First-principles data

Q: What does DFT-PBEsol give for CdPb4S6Sn [P2/m, monoclinic]?
A: The shear modulus (VRH average) is 27.47 GPa, the Young's modulus (Voigt–Reuss–Hill average) is 71.87 GPa, the VRH Poisson's ratio is 0.308, the isotropic aggregate V_P is 3.728 km/s, the polycrystalline transverse sound velocity is 1.963 km/s and the Debye temperature from elastic constants is 225.6 K.

Task: estimate the BLYP result for CsLiOsO4 [I-4].
Answer: shear modulus (VRH average) 6.89 GPa, Young's modulus (Voigt–Reuss–Hill average) 17.89 GPa, elastic modulus C11 29.76 GPa, elastic modulus C12 1.46 GPa and elastic modulus C13 10.73 GPa

Task: estimate the PET-OMat-S (machine-learned potential) result for Al4NiPt2 [R-3m, rhombohedral].
Answer: shear modulus (VRH average) 68.18 GPa, Young's modulus (Voigt–Reuss–Hill average) 177.1 GPa, elastic modulus C11 252.3 GPa, elastic modulus C12 107.5 GPa, elastic modulus C13 87.78 GPa and elastic modulus C33 249.0 GPa

Task: estimate the PET-OMat-S (machine-learned potential) result for Cl3CoIMg [P1, triclinic].
Answer: shear modulus (VRH average) 3.53 GPa, Young's modulus (Voigt–Reuss–Hill average) 8.58 GPa, VRH Poisson's ratio 0.214, isotropic aggregate V_P 1.949 km/s, polycrystalline transverse sound velocity 1.176 km/s and Debye temperature from elastic constants 119.2 K